- CaMgAl (P-62m), (10-10) surface, 13.5 Å film: HSE06 (remark: doubtful) density of electronic states g(E) within roughly 0.2 eV on either side of the Fermi level 0.462 states/eV per atom
- Co5Pd3 (P3m1, #156), (11-20) surface, t_film = 5.2 Å: HISS (remark: doubtful: the run may have ended in a false, metastable or unconverged electronic or spin state) density of electronic states g(E) within roughly 0.2 eV on either side of the Fermi level 0.145 states/eV per atom, spin polarization near EF 48.95 %, highest spin magnetic moment among all atomic sites 2.404 Bohr magnetons
- YSc2Ni3 (P4/mmm, #123), (110) surface, t_film = 4.5 Å: LDA density of electronic states g(E) within roughly 0.2 eV on either side of the Fermi level 0.763 states/eV per atom
- NiCu4 (I4/m), (110) surface, 7.9 Å film: HSE06 density of electronic states g(E) within roughly 0.2 eV on either side of the Fermi level 0.304 states/eV per atom
- TaNb3Ru4 (P4/mmm, #123), (110) surface, t_film = 8.6 Å: HSE12s density of electronic states g(E) within roughly 0.2 eV on either side of the Fermi level 0.693 states/eV per atom
- Ti2Rh (I4/mmm): r²SCAN density of electronic states g(E) within roughly 0.2 eV on either side of the Fermi level 0.433 states/eV per atom, average band velocity magnitude at EF 4.308 10⁵ m/s
- D019 MoIr3, (10-10) surface, t_film = 4.7 Å: r²SCAN density of electronic states g(E) within roughly 0.2 eV on either side of the Fermi level 1.096 states/eV per atom
- FeTi2Si2 (C2/m, #12), (010) surface, t_film = 3.7 Å: HSE06 density of electronic states g(E) within roughly 0.2 eV on either side of the Fermi level 0.410 states/eV per atom
- VIr3 (P63/mmc, #194): HSE06 density of electronic states g(E) within roughly 0.2 eV on either side of the Fermi level 0.279 states/eV per atom
- V5WRu4 (P4/mmm, #123), (110) surface, t_film = 6.3 Å: r²SCAN density of electronic states g(E) within roughly 0.2 eV on either side of the Fermi level 0.888 states/eV per atom
- NiSn (P6/mmm, #191), (10-11) surface, t_film = 5.2 Å: r²SCAN density of electronic states g(E) within roughly 0.2 eV on either side of the Fermi level 0.537 states/eV per atom
- MoIr2, slab cut parallel to the (001) plane, film thickness ca. 11 Å, {0001} surface in the underlying hexagonal setting, Co substitution at the outermost Ir positions: vdW-DF2 density of electronic states g(E) within roughly 0.2 eV on either side of the Fermi level 0.996 states/eV per atom, spin polarization near EF -14.15 %, highest spin magnetic moment among all atomic sites 1.237 Bohr magnetons